{"compound": "hexagonal Cu2In3Ti3", "space_group": "P-62m", "system": "+1.6% biaxial strain in the (0001) plane", "method": "LDA", "magnetic moment [μB per atom]": 0.00}